Crystal, Space group, System, Method, Result
Nb1 Pt2, Immm, -, AM05, DOS within ~0.2 eV of E_F 0.551 states/eV per atom; average Fermi velocity 6.112 10⁵ m/s
Al2 Pt1 Ta6, P-62m, -, DFT-PBEsol, DOS within ~0.2 eV of E_F 0.508 states/eV per atom
Li2MoF6, P312, -1.5% biaxial strain in the (0001) plane, DFT-PBEsol, DOS within ~0.2 eV of E_F 0.862 states/eV per atom; spin polarization ratio near the Fermi energy 100 %; largest on-site spin moment 1.676 μB; E(ε) − E(0) 2.022 meV per atom; avg. in-plane stress (+ = tension) -1.412 GPa
Co1 Fe4 Ni1 Pd2, I4/mmm, "+2.4% biaxial strain in the (001) plane, other dimensions held", DFT-r2SCAN, DOS within ~0.2 eV of E_F 0.863 states/eV per atom; spin polarization ratio near the Fermi energy -71.42 %; largest on-site spin moment 3.218 μB; orbital moment m_orb of the most strongly magnetic element 0.063 μB; E(ε) − E(0) 14.69 meV per atom; avg. in-plane stress (+ = tension) 7.404 GPa
Cu5 Ta1, P-62m, -, DFT-PBEsol, DOS within ~0.2 eV of E_F 0.428 states/eV per atom
Au1 Ga6 Sr1, P4/mmm, -, HSEsol, DOS within ~0.2 eV of E_F 0.218 states/eV per atom
Pd2 Si1, I4/mmm, -, SCAN, DOS within ~0.2 eV of E_F 0.333 states/eV per atom
Ni3 Rh2, I4/mmm, -, MN15-L, DOS within ~0.2 eV of E_F 1.030 states/eV per atom; spin polarization ratio near the Fermi energy -68.40 %; largest on-site spin moment 1.041 μB